When BaFeO3 in R3m is calculated with r2SCAN+U, the theoretical E$_g$ (direct) is 0.95 eV.
When ScGdRb$_2$O$_4$ in Pbcm, no. 57 is calculated with DFT-HSE06, the theoretical E$_g$ (direct) is 5.07 eV and the theoretical band gap with SOC is 5.00 eV.
We ran DFT-HSE06 on NiMn3O8·4H2O in P-1 and found that its theoretical E$_g$ (direct) is 2.34 eV.
We ran DFT-HSE06 on Fe$_3$Ge$_2$O$_8$ in Cmce, no. 64 and found that its theoretical E$_g$ (direct) is 0.90 eV, its ρ is 5.18 g/cm3 and its E$_{compound}$ − E$_{competing}$ phases is 34 meV atom⁻¹.